Calculated properties

According to DFT (PBEsol), monoclinic In6Al3GaP4As6 [Pm, no. 6] has an enthalpy of formation of -0.26 eV/atom. At the hybrid DFT (HSE06) level, monoclinic HfW3Mo4N8 [Pm, no. 6] shows an enthalpy of formation of -0.43 eV/atom. At the SCAN+rVV10 level, In3Al3NP5 [P3m1] shows an enthalpy of formation of -0.41 eV/atom. According to DFT (r2SCAN), tetragonal Sc2CoIn [P4/mmm, no. 123] has an enthalpy of formation of -0.49 eV/atom. At the DFT (r2SCAN) level, monoclinic Y2Ag2ZrTiS8 [C2/m, no. 12] shows an enthalpy of formation of -1.61 eV/atom. According to r2SCAN-L, Be2SeTe [I-42d] (remark: doubtful: it includes the strain energy of another functional's geometry) has an enthalpy of formation of -0.64 eV/atom. At the rMS-RPBEl level, orthorhombic In2Ag4BiSb [Amm2, no. 38] (remark: doubtful: it includes the strain energy of another functional's geometry) shows an enthalpy of formation of 0.02 eV/atom. At the DFT (PBEsol) level, cubic NbMo [Pm-3m, no. 221] shows an enthalpy of formation of -0.13 eV/atom.